According to rev-vdW-DF2, monoclinic Ag2 Hf1 O4 Sn1 (No. 8) has a mean distance from the Ag site to its 4 nearest neighbours of 2.574 Å.
According to DFT (PBEsol), monoclinic Ag1 Bi1 O7 V2 (No. 5) has a mean distance from the Ag site to its 4 nearest neighbours of 2.386 Å.
At the DFT (PBEsol) level, monoclinic Ag2 Al1 Ga1 O4 (No. 7) shows a mean distance from the Ag site to its 4 nearest neighbours of 2.361 Å.
According to DFT (PBE), monoclinic Ag2 O5 Si2 (No. 3) has a mean distance from the Ag site to its 4 nearest neighbours of 2.468 Å.